{"compound": "AuGe₂SiP₄", "space_group": "Fmm2", "method": "r2SCAN", "electrons per atom (filled shells, Au 5d)": 9.5, "band centre from the Fermi level (filled shells, Au 5d) [eV]": -5.36, "electrons per atom (filled shells, Ge 4s)": 1.4, "band centre from the Fermi level (filled shells, Ge 4s) [eV]": -10.15, "electrons per atom (filled shells, Ge 4p)": 2.4, "electrons per atom (filled shells, Si 3p)": 2.4}
{"compound": "ScPd₂AgAl₂", "space_group": "P-3m1", "method": "r2SCAN", "electrons per atom (filled shells, Sc 3d)": 1.7, "band centre from the Fermi level (filled shells, Sc 3d) [eV]": -2.21, "electrons per atom (filled shells, Pd 4d)": 9.3, "band centre from the Fermi level (filled shells, Pd 4d) [eV]": -3.72, "electrons per atom (filled shells, Ag 4d)": 9.7, "band centre from the Fermi level (filled shells, Ag 4d) [eV]": -5.64}
{"compound": "Rb₄CaNp₃O₁₂", "space_group": "Im-3m", "method": "r2SCAN+U", "electrons per atom (filled shells, Rb 4p)": 5.9, "band centre from the valence band top (filled shells, Rb 4p) [eV]": -8.72, "electrons per atom (filled shells, Np 6d)": 1.7, "band centre from the valence band top (filled shells, Np 6d) [eV]": -2.86, "electrons per atom (filled shells, Np 5f)": 3.6, "band centre from the valence band top (filled shells, Np 5f) [eV]": -1.25}
{"compound": "Cu₂PtGa", "space_group": "Pmmn", "method": "r2SCAN", "electrons per atom (filled shells, Ga 4p)": 2.5, "band centre from the Fermi level (filled shells, Ga 4p) [eV]": -4.43}
{"compound": "K₂Fe(SO₄)₂·2H₂O", "space_group": "P-1", "method": "r2SCAN+U", "electrons per atom (filled shells, S 3p)": 1.2, "band centre from the valence band top (filled shells, S 3p) [eV]": -7.54, "electrons per atom (filled shells, O 2p)": 4.9, "band centre from the valence band top (filled shells, O 2p) [eV]": -4.57}
{"compound": "Sc₂Pt₁₂Ge₇", "space_group": "P-6", "method": "r2SCAN", "electrons per atom (filled shells, Sc 3d)": 1.7, "band centre from the Fermi level (filled shells, Sc 3d) [eV]": -2.52, "electrons per atom (filled shells, Pt 5d)": 9.0, "band centre from the Fermi level (filled shells, Pt 5d) [eV]": -3.92, "electrons per atom (filled shells, Ge 4s)": 1.4, "band centre from the Fermi level (filled shells, Ge 4s) [eV]": -10.06}
{"compound": "ordered KIn₁.₅Ga₀.₅I₃", "space_group": "C2/m", "method": "r2SCAN+rVV10", "electrons per atom (filled shells, K 3p)": 6.0, "band centre from the valence band top (filled shells, K 3p) [eV]": -13.67, "electrons per atom (filled shells, In 5s)": 2.0, "band centre from the valence band top (filled shells, In 5s) [eV]": -2.87, "electrons per atom (filled shells, In 5p)": 1.0, "electrons per atom (filled shells, Ga 4s)": 2.0}
{"compound": "Tm₃U₂O₁₀", "space_group": "C2/m", "method": "r2SCAN+U", "electrons per atom (filled shells, O 2p)": 4.7, "band centre from the valence band top (filled shells, O 2p) [eV]": -3.57}
{"compound": "C₈H₁₆F₄O₂Te", "space_group": "P-1", "method": "r2SCAN+rVV10", "electrons per atom (filled shells, Te 5s)": 1.6, "band centre from the valence band top (filled shells, Te 5s) [eV]": -8.44, "electrons per atom (filled shells, Te 5p)": 1.5, "band centre from the valence band top (filled shells, Te 5p) [eV]": -5.46, "electrons per atom (filled shells, F 2p)": 5.6, "band centre from the valence band top (filled shells, F 2p) [eV]": -3.95}
{"compound": "ordered Ba₀.₅Sr₀.₅MgF₄", "space_group": "I-4", "method": "r2SCAN", "electrons per atom (filled shells, Ba 5p)": 5.9, "band centre from the valence band top (filled shells, Ba 5p) [eV]": -7.80, "electrons per atom (filled shells, F 2p)": 5.8, "band centre from the valence band top (filled shells, F 2p) [eV]": -0.93}
{"compound": "Al2Ge2O7", "space_group": "C2/m", "method": "r2SCAN", "electrons per atom (filled shells, O 2p)": 5.1, "band centre from the valence band top (filled shells, O 2p) [eV]": -2.56}
{"compound": "Ba₃Ce₂O₆", "space_group": "C2/m", "method": "r2SCAN+U", "electrons per atom (filled shells, O 2p)": 5.0, "band centre from the valence band top (filled shells, O 2p) [eV]": -4.10}
{"compound": "CaPaNb₂O₈", "space_group": "I-4", "method": "r2SCAN", "electrons per atom (filled shells, O 2p)": 4.8, "band centre from the valence band top (filled shells, O 2p) [eV]": -5.72}
{"compound": "Tl2Hg2ZrI6", "space_group": "C2/m", "method": "r2SCAN+rVV10", "electrons per atom (filled shells, Tl 6s)": 2.0, "band centre from the valence band top (filled shells, Tl 6s) [eV]": -4.82, "electrons per atom (filled shells, Tl 6p)": 1.0, "electrons per atom (filled shells, Hg 5d)": 10, "band centre from the valence band top (filled shells, Hg 5d) [eV]": -5.04, "electrons per atom (filled shells, Zr 4d)": 2.7}
{"compound": "Y₆Rh₂C", "space_group": "P2₁/c", "method": "r2SCAN", "electrons per atom (filled shells, Y 4d)": 1.9, "band centre from the Fermi level (filled shells, Y 4d) [eV]": -1.83, "electrons per atom (filled shells, Rh 4d)": 8.4, "band centre from the Fermi level (filled shells, Rh 4d) [eV]": -2.51, "electrons per atom (filled shells, C 2p)": 3.4, "band centre from the Fermi level (filled shells, C 2p) [eV]": -2.15}
{"compound": "MgAgAuIn", "space_group": "F-43m", "method": "r2SCAN", "electrons per atom (filled shells, In 5p)": 3.0, "band centre from the Fermi level (filled shells, In 5p) [eV]": -3.52}
{"compound": "La3Pd3Si", "space_group": "C2/m", "method": "r2SCAN", "electrons per atom (filled shells, La 5d)": 2.1, "band centre from the Fermi level (filled shells, La 5d) [eV]": -2.11, "electrons per atom (filled shells, La 4f)": 0.2, "band centre from the Fermi level (filled shells, La 4f) [eV]": -1.99, "electrons per atom (filled shells, Pd 4d)": 9.2, "band centre from the Fermi level (filled shells, Pd 4d) [eV]": -3.45}
{"compound": "Zr₃Rh₂Pd", "space_group": "Cmmm", "method": "r2SCAN", "electrons per atom (filled shells, Zr 4d)": 2.9, "band centre from the Fermi level (filled shells, Zr 4d) [eV]": -2.81, "electrons per atom (filled shells, Rh 4d)": 8.3, "band centre from the Fermi level (filled shells, Rh 4d) [eV]": -3.21, "electrons per atom (filled shells, Pd 4d)": 9.2, "band centre from the Fermi level (filled shells, Pd 4d) [eV]": -3.91}
{"compound": "SrLa₂Co₃O₉", "space_group": "P1", "method": "r2SCAN+U", "electrons per atom (filled shells, O 2p)": 5.0, "band centre from the valence band top (filled shells, O 2p) [eV]": -2.51}
{"compound": "PrCo2Ga8", "space_group": "Pbam", "method": "r2SCAN", "electrons per atom (filled shells, Pr 5d)": 2.4, "band centre from the Fermi level (filled shells, Pr 5d) [eV]": -3.41, "electrons per atom (filled shells, Co 3d)": 8.0, "band centre from the Fermi level (filled shells, Co 3d) [eV]": -2.14, "electrons per atom (filled shells, Ga 4s)": 1.0, "band centre from the Fermi level (filled shells, Ga 4s) [eV]": -6.93}
{"compound": "Ca₂Cu₆P₅", "space_group": "I4/mmm", "method": "r2SCAN", "electrons per atom (filled shells, Cu 3d)": 9.7, "band centre from the Fermi level (filled shells, Cu 3d) [eV]": -3.69, "electrons per atom (filled shells, P 3p)": 4.3, "band centre from the Fermi level (filled shells, P 3p) [eV]": -4.69}
{"compound": "CsClF₄", "space_group": "I4/mcm", "method": "r2SCAN", "electrons per atom (filled shells, Cs 5p)": 6.0, "band centre from the valence band top (filled shells, Cs 5p) [eV]": -5.05, "electrons per atom (filled shells, Cl 3p)": 3.5, "band centre from the valence band top (filled shells, Cl 3p) [eV]": -4.45, "electrons per atom (filled shells, F 2p)": 5.4, "band centre from the valence band top (filled shells, F 2p) [eV]": -2.52}
{"compound": "Sr₅FeMo₄O₁₅", "space_group": "P1", "method": "r2SCAN+U", "electrons per atom (filled shells, Fe 3d)": 5.7, "band centre from the valence band top (filled shells, Fe 3d) [eV]": -6.77, "electrons per atom (filled shells, Mo 4d)": 3.7, "band centre from the valence band top (filled shells, Mo 4d) [eV]": -4.47, "electrons per atom (filled shells, O 2p)": 5.1, "band centre from the valence band top (filled shells, O 2p) [eV]": -4.08}
{"compound": "LaCrSnO₆", "space_group": "P-31c", "method": "r2SCAN+U", "electrons per atom (filled shells, La 5d)": 1.0, "band centre from the valence band top (filled shells, La 5d) [eV]": -3.05, "electrons per atom (filled shells, La 4f)": 0.2, "band centre from the valence band top (filled shells, La 4f) [eV]": -2.00, "electrons per atom (filled shells, Cr 3d)": 3.8, "band centre from the valence band top (filled shells, Cr 3d) [eV]": -3.69}